atomic H on the Si/Ti-terminated C54-TiSi2(131) surface, axes a < b < c, the most weakly bound atom of an adsorbed layer of 9.5 H atoms/nm² (7 per cell), with the others left on the surface, most stable site by rev-vdW-DF2 -> vibrational frequency of H in the fixed host (lowest of three modes) 497 cm⁻¹, vibrational frequency of H in the fixed host (middle of three modes) 965 cm⁻¹, vibrational frequency of H in the fixed host (highest of three modes) 1403 cm⁻¹